DFT results

| crystal | system | functional | remark | result |
|---|---|---|---|---|
| t-phase Hf0.5Zr0.5O2 (space group P42/nmc) with 6.25 cation% Al and 6.25 cation% Ta | zero stress, one Hf14Zr14Al2Ta2O64 special quasirandom structure (SQS) | LDA | the same calculation in r2SCAN+rVV10 missed its lab check; the tetragonal cell is distorted, and is tetragonal only on average | energy relative to the polar Pca21 phase 17.2 meV per formula unit |
| InGaZnO4 quenched into the amorphous state at 270 K ps⁻¹ | O atom (bonded to 1 In, 1 Ga and 1 Zn; 2.52 Å from the defect) at interstitial H (charge +1; as a hydroxyl; nearest metals Zn at 2.2 Å, Ga at 2.4 Å, Zn at 2.6 Å, Zn at 2.7 Å and In at 2.7 Å) | r2SCAN | not checked against measurements; a learned potential made the glass; without the cell's charged background, about 0.2 eV higher per unit of positive charge; with the core hole its sign may differ | initial-state O 1s binding-energy shift (relative to its element's mean in the defect-free film) -0.34 eV; initial-state O 1s binding-energy shift (relative to the same atom without the defect) 0.04 eV |